La4InS3 (Pm-3m) (compare: mixture) was studied in RPBE, where its RPBE band gap equals 0.00 eV.